Calculated properties

GGA-PBE predicts that Li3LaPSb (P3m1, trigonal) has a volume of 20.5 Å³ per atom.
GGA-PBEsol predicts that Al3InGa2P3As3 (Cm) has a volume of 22.3 Å³ per atom.